InAg (P4/mmm, no. 123)
functional: r2SCAN
lattice constant a: 3.086 Å
lattice constant c: 4.293 Å
density: 9.047 g/cm³
mean distance to the nearest neighbour: 3.061 Å
shortest distance from In to its first shell of neighbours: 3.061 Å
longest distance from In to its first shell of neighbours: 3.086 Å

WNbSe2S2 (P3m1, no. 156)
functional: PBE+D3(BJ)
lattice constant a: 3.287 Å
lattice constant c: 12.34 Å
density: 7.175 g/cm³
mean distance to the nearest neighbour: 2.478 Å